Calculated properties

Crystal & Symmetry & System & Functional & Remark & Result \\
\hline
Mg3Cd2ZnTe6 & P-4m2 & - & GLLB-SC & - & hole mass (harmonic mean over directions) 0.355 m_e \\
Rb$_{2}$HgSnSe$_{4}$ (rubidium mercury tin selenide) & No. 121 & at the lattice parameters of K$_{2}$HgSnSe$_{4}$ & r2SCAN & - & hole mass (harmonic mean over directions) 0.716 m_e; shear modulus (Hill average) 15.65 GPa; Young's modulus (Hill average) 40.05 GPa; elastic constant C11 50.77 GPa; elastic constant C12 17.58 GPa \\
C$_{6}$H$_{10}$Br$_{2}$HgN$_{2}$S$_{4}$ & No. 2 & - & r2SCAN+D3(BJ) & doubtful & hole mass (harmonic mean over directions) 2.812 m_e \\
B3 beryllium sulfide & - & +1% biaxial strain parallel to (001) & PBEsol & - & hole mass (harmonic mean over directions) 0.493 m_e; energy relative to the unstrained cell 1.315 meV/atom; mean in-plane stress, positive in tension 1.669 GPa \\